Computed values

| Formula | Symmetry | Theory | Volume [Å³ per atom] |
|---|---|---|---|
| trigonal SrSnSO6 | P312 | PBE0-1/3 | 12.6 |